compound  symmetry  system  functional  remark  result
PtRh4Ti5  P4/mmm, tetragonal  -  WC  -  calculated band gap 0.00 eV
Zn2CdSTe2  C222, orthorhombic  neutral Cd-on-Zn antisite, supercell size: 24 atoms, reference: pure elements  PET-MAD-S 1.6 (machine-learned potential)  -  ΔE_f -0.02 eV
RhCrHf2  P4/mmm, tetragonal  (1 1 0) face, 4.5 Å thick film  MACE-MPA-0 (machine-learned potential)  -  surface energy σ 1.74 J/m^2
Si5C7  Pmm2, orthorhombic  neutral Si-on-C antisite (site 6 of 7), silicon-rich, 48 atoms/cell  LDA  doubtful: it includes the strain energy of another functional's geometry  ΔE_f 1.07 eV